DFT results

With r²SCAN+rVV10, we obtain for the reaction O-H* + (O)2MoCl3* → (O)3MoCl2* + HCl (later ligand exchange; following O-H* + MoCl5 → O-MoCl4* + HCl and then O-H* + O-MoCl4* → (O)2MoCl3* + HCl; the grafted Mo is bonded to two O and one OH of the surface) on α-phase Al2O3(0001) surface after hydroxylation, with an areal density of bridging OH of 15.3 nm⁻² (periodic surface cell, 1.37 nm²) a TS distance between the H and Cl atoms that become bonded of 1.72 angstrom, a TS bond length of the O–H bond that is cleaved of 1.10 angstrom, a TS bond length of the Mo–Cl bond that is cleaved of 3.38 angstrom and a lower bound on the TS imaginary frequency of 45 cm⁻¹.